{"formula": "alpha-Ga2O3", "sg": "R-3c", "case": "Be on Ga's site", "xc": "G₀W₀@r²SCAN + r²SCAN relaxation energies", "remark": "may be too deep; the host's gap may be too narrow; the carriers probably lie mostly on the host's atoms; not converged with the cell's size; not checked against measurements", "transition level above valence band (+2/+1) [eV]": 0.57, "transition level above valence band (+1/-1) [eV]": 1.30}
{"formula": "SiCl₃F(ads) on the mixed Si–Ti termination of C54-TiSi₂(131) (unit cell edges a < b < c)", "xc": "rev-vdW-DF2", "zero-point energy change on adsorption [eV]": 0.01, "net Bader charge on the adsorbate [e]": -0.09, "work function change on adsorption (one adsorbate per 1.11 nm²) [eV]": -0.37, "highest harmonic wavenumber of the adsorbate [cm-1]": 898}
{"formula": "β-Si₃N₄(0001) terminated with 6.0 NH₂/nm² and 6.0 NH/nm²", "case": "etch step (*N)2SiF2 + HF(g) + HF(g) → (*N)SiF3 + *NH + HF(g) (HF breaking the Si-N back bond, with a second HF as the proton's relay; once the site has reacted with 1 HF; the site also has a dative bond to *NH2), 1.50 nm² supercell", "xc": "ωB97M-V//r²SCAN+rVV10", "remark": "not checked against measurements; other bonds change too", "reaction energy (from the separated reactants to the separated products, at the best site found) [eV]": -1.59}
{"formula": "amorphous Ga-Zn oxide (Ga:Zn = 2:1)", "case": "Ga atom (bonded to 4 O; 3.71 Å from the defect) at an O vacancy holding one H (charge +1; as H on metal; the missing O was bonded to 2 Ga and 1 Zn; nearest metals Ga at 1.8 Å, Zn at 2.1 Å, Ga at 2.7 Å, Ga at 3.6 Å and Ga at 3.6 Å)", "xc": "HSE06 on r²SCAN geometries", "remark": "such values missed their lab check; a learned potential made the glass", "quadrupole coupling C_Q of ⁷¹Ga [MHz]": -16.1}
{"formula": "wurtzite AlN", "case": "substitutional Zr impurity at the Al site next to a substitutional C impurity at the N site (Zr_Al–C_N), charge +1, spin 1/2, about C3v symmetry, nucleus: Al with 4 N at 1.88 to 1.96 Å, 7.04 Å from the atom with the most spin", "xc": "DD-PBE0 on HSE06 geometries", "remark": "the isotropic part lacks core polarization", "isotropic ²⁷Al hyperfine coupling a [MHz]": 0.80, "axial ²⁷Al hyperfine coupling b (A∥ = a + 2b) [MHz]": 0.40}
{"formula": "amorphous Ga-Zn-O with Ga:Zn = 1:5", "case": "Zn atom (bonded to 4 O at 1.94 to 2.08 Å), melt-quench model no. 4, without defects", "xc": "LAK on r²SCAN geometries", "remark": "such values missed their lab check; a learned potential made the glass", "quadrupole coupling C_Q of ⁶⁷Zn [MHz]": 22.7}
{"formula": "amorphous In-Zn-O with In:Zn = 5:1", "case": "interstitial H (charge +1)", "xc": "r²SCAN", "remark": "not checked against measurements; a learned potential made the glass; with the core hole its sign may differ; some sites include a lasting rearrangement of the glass", "scatter (1σ) of the initial-state O 1s binding-energy shift (among 28 sites, each averaged over the O other than a hydroxyl's within 4 Å of the defect, relative to the same atoms without it) [eV]": 0.07}
{"formula": "bare (001) surface of monoclinic HfO₂", "case": "surface Hf atom (bonded to 5 O and H; 0.9 Å below the adsorbate-free surface's top heavy atom) beside intact adsorbed GeH4, at a coverage of 0.95/nm²", "xc": "PBEsol ΔSCF on r²SCAN+rVV10 geometries", "remark": "its lab check passed, but had no case like this; the surface is metastable, as it has a lower form; at best metastable, as a reacted form is lower; less sure for a transition metal in a compound", "core-level Hf 4f7/2 binding-energy shift (relative to the substrate's own line) [eV]": 0.01}
{"formula": "AlRu", "sg": "Pm3̄m", "case": "Mn_Al-O_i pair, CsCl prototype, 108 atoms in the defect-free supercell", "xc": "RPBE on rescaled r²SCAN geometries", "remark": "not checked against measurements; the lone Mn would take another site where the host is poor in Ru", "binding energy (of the most stable configuration found, positive if they attract) [eV]": 0.026}
{"formula": "gas-phase reaction WO₂Cl₂ + CH₃SH → WO₂(CH₃S)Cl + HCl", "xc": "CCSD(T)//ωB97X-D3(BJ)", "remark": "the same calculation in ωB97M-V missed its lab check on transition metals' reaction enthalpies", "reaction enthalpy at 298 K [kJ/mol]": 18.9}
{"formula": "aqueous cleavage of the Si-P bond of SiH2(OH)-PH2 (a cluster model of phosphorus-doped silicon) by HF2⁻ with NH4⁺", "case": "associative route in 1 M pre-associated etchant with 3 extra explicit solvent waters", "xc": "PBE0-D3(BJ)/SMD//B3LYP-D4", "remark": "this method missed its lab check; the change with temperature is unreliable", "log10 of the Eyring rate per bond in s⁻¹ (80 °C, 1 mol/L of preassociated etchant)": 3.5}
{"formula": "hydroxyl-covered (0001) face of alpha-Al₂O₃ bearing 15.3 bridged OH groups per square nanometre", "case": "intact adsorbed trimethyl(pyrrolidino)silane, at a coverage of 0.73/nm²", "xc": "r²SCAN on r²SCAN+rVV10 geometries", "shift of the vacuum level by the adsorbate (relative to the adsorbate-free surface) [eV]": -0.07}
{"formula": "IrH(PF₃)₄/Si₂Cl₆/H₂ thermal ALD process for IrSi on Si-terminated IrSi(011) (b < a < c)", "case": "doses: 10 Pa for 2 s then 100 Pa for 10 s then 100 Pa for 10 s, with 5 s purges", "xc": "a mean-field microkinetic model on rev-vdW-DF2 (worse than guessing on published processes)", "remark": "this model missed its lab check; growth from the precursor alone may be false; some by-products' volatility is assumed; saturation is unsure, as dense layers rebuild the surface; no growth of IrSi; that may be false, as this functional puts deposition too far uphill", "net Ir growth per cycle (300 °C) [atoms/nm²]": 0.022}
{"formula": "amorphous In-Ga-Zn oxide (In:Ga:Zn = 10:1:1)", "case": "O atom (neighbours Zn at 1.99 Å (which has 4 O), In at 2.10 Å (6 O), In at 2.11 Å (6 O), In at 2.21 Å (4 O); 2.76 Å from the defect) at an O vacancy holding one H (charge -1; as H on metal; the missing O was bonded to 4 In; nearest metals In at 2.0 Å, In at 2.0 Å, In at 2.5 Å, In at 2.5 Å and Zn at 3.4 Å)", "xc": "r²SCAN", "remark": "not checked against measurements; a learned potential made the glass; it may ionize in a larger cell; metals trap two of the electrons, and in HSE06 such forms are almost never as stable as charge +1; without the cell's charged background, about 0.2 eV higher per unit of positive charge; with the core hole its sign may differ", "initial-state O 1s binding-energy shift (relative to its element's mean in the defect-free film) [eV]": -0.14, "initial-state O 1s binding-energy shift (relative to the same atom without the defect) [eV]": -0.50}
{"formula": "the reactant complex of the gas-phase protolysis Rh(Me-amd)(CO)2 + HBr → RhBr(CO)2 + HMe-amd", "case": "singlet; HMe-amd: N,N'-dimethylacetamidine, Me-amd: N,N'-dimethylacetamidinate", "xc": "PW6B95-D3(BJ)//ωB97X-D3(BJ)", "remark": "not checked against measurements", "enthalpy at 298 K relative to the separated reactants [kJ/mol]": -32.0}
{"formula": "bare Rh(111) surface", "case": "band of the umbrella of CH3 bonded to O (one mode per cell) at the reacting site before the step OMe* → O* + CH3* (earlier: OMe is adsorbed alone), 1.0 nm² surface cell", "xc": "rev-vdW-DF2", "remark": "not checked against measurements", "infrared intensity (per cell, field normal to the surface) [km/mol]": 0.1}